DFT results

## elementary step CH$_3$NH* → CH$_2$NH* + H* on the Si-terminated (011) surface of MnP-type RhSi (axes b < a < c)
harmonic transition-state theory on optB88-vdW//rev-vdW-DF2 results
remark: the same calculation in rev-vdW-DF2 missed its lab check on barriers
log₁₀ of the forward rate constant k$_f$ (s⁻¹) at 200 °C: 3.4
log₁₀ of the forward rate constant k$_f$ (s⁻¹) at 300 °C: 4.9
log₁₀ of the forward rate constant k$_f$ (s⁻¹) at 400 °C: 5.9
log10 of the backward rate constant in site⁻¹ s⁻¹ at 300 °C and unit coverages: 11.6

## P4mm PbTiO$_3$(001) slab between two RuO$_2$-terminated SrRuO$_3$(001) electrodes held at the same potential, 13 cation planes thick, ending in PbO, cubic perovskite SrRuO3 strained to fit the film, abrupt single-domain model, planes counted from the interface that the polarization points away from
r²SCAN+rVV10 results
remark: not checked against measurements
layer-averaged cation Bader charge (cation layer 1): 1.45 e
layer-averaged cation Bader charge (cation layer 2): 2.31 e
layer-averaged cation Bader charge (cation layer 3): 1.44 e
layer-averaged cation Bader charge (cation layer 4): 2.31 e
layer-averaged cation Bader charge (cation layer 5): 1.44 e
layer-averaged cation Bader charge (cation layer 6): 2.31 e

## gaseous Nb(NH2), name: amidoniobium
ωB97M-V//ωB97X-D3(BJ) results
GS spin multiplicity: 5

## adsorbed CHCHCH on Al/Rh-terminated RhAl(110)
rev-vdW-DF2 results
shortest C–Al bond length between adsorbate and surface: 2.00 Å
shortest C–Rh bond length between adsorbate and surface: 2.08 Å
maximum C–H bond distance in the adsorbate: 1.11 Å
longest C-C bond length in the adsorbate: 1.43 Å

## amorphous Ga-Zn mixed oxide with a molar Ga-to-Zn ratio of 1:5, O atom (bonded to 4 Zn; 3.08 Å from the defect) at interstitial H (charge -1; as H on metal; nearest metals Zn at 1.6 Å, Zn at 2.7 Å, Zn at 2.8 Å, Zn at 3.0 Å and Zn at 3.2 Å)
r2SCAN results
remark: such values missed their lab check; a learned potential made the glass; usually not the lowest form at this charge; includes a lasting rearrangement of the glass
C_Q(¹⁷O): -1.72 MHz
quadrupole asymmetry parameter η: 0.85

## thermal ALD of Rh on Rh(111) from RhH(PF3)4, then H2, doses: 10 Pa for 2 s then 100 Pa for 10 s, with 5 s purges
a mean-field microkinetic model on RPBE//rev-vdW-DF2 (worse than guessing on published processes) results
remark: this model missed its lab check; no growth of Rh; that may be false, as this functional puts deposition too far uphill
net growth per cycle (GPC) of Rh at 100 °C: 0.00 atoms/nm²
net growth per cycle (GPC) of Rh at 200 °C: 0.00 atoms/nm²
net growth per cycle (GPC) of Rh at 300 °C: 0.00 atoms/nm²
net growth per cycle (GPC) of Rh at 400 °C: 0.00 atoms/nm²

## gaseous Rh(C5Me5)(C2H4)⁻, doublet, anion of: (ethylene)(pentamethylcyclopentadienyl)rhodium
ωB97X-D3(BJ) results
shortest Rh–C bond length (central atom to ligand): 2.071 Å
longest Rh(center)–C(ligand) distance: 2.294 Å
C2H4-Rh-C5Me5 angle: 162 degrees

## MoCl$_5$ adsorbed on the Mo/N-terminated (001) surface of β-Mo$_2$N
rev-vdW-DF2 results
remark: this method missed its lab check on binding energies
harmonic Gibbs free energy of adsorption at 10 Pa and 200 °C: -5.19 eV
harmonic Gibbs free energy of adsorption at 10 Pa and 300 °C: -4.88 eV
harmonic Gibbs free energy of adsorption at 10 Pa and 400 °C: -4.58 eV

## polar orthorhombic (Pca21) ZrO2 with Ce on 25% of the cation sites, stress-free, one quasi-random Zr24Ce8O64 cell, single domain, axis 1 the long one and 3 along the polarization as counted from fluorite
r²SCAN+rVV10 results
remark: not checked against measurements; the polar phase is strongly distorted; functionals disagree widely
piezoelectric charge coefficient (d33): -2.6 pm/V
thin-film piezoelectric coefficient d33,f along c, substrate-clamped: -2.52 pm/V

## Cl substituting for Cu at the coincidence interface of Al-terminated θ-CuAl2(001) with Ti(0001), one solute atom per 1.08 nm², matched at 3:15 surface cells, rotated by 15°, Ti strained by 0.1% and -3.6%
RPBE results
remark: the same calculation in r2SCAN missed its lab check; an idealized interface, with no sites tried inside the Ti; the partner has distorted; the interface was relaxed in a higher electronic state; the conductor would break within itself first
ΔW$_{sep}$ per solute atom (Rice-Wang), solute on the Ti fracture surface, negative for embrittlement: -2.35 eV

## bare W(110) surface, butyltrihydroxysilane adsorbed, 1.13 nm² surface unit cell, gas-phase pressure of 10 Pa
transition-state theory on r²SCAN+rVV10 results
remark: the adsorbed molecule has a nearly broken bond
log10 of the equilibrium fractional coverage of the molecular (non-dissociated) precursor state at 250 °C, ignoring its reactions: 0.0

## alpha-quartz germania [P3$_1$21, trigonal], Ru$_{i}$ center
HSE06 results
remark: a lower state may be missing; less sure for a partly filled d or f shell; a charge may not be stable; the carriers may be the host's own; the host's gap may be too narrow; this method missed its lab check
E(4+/3+) - E$_{VBM}$: 0.22 eV
E$_{CBM}$ - E(4+/3+): 5.64 eV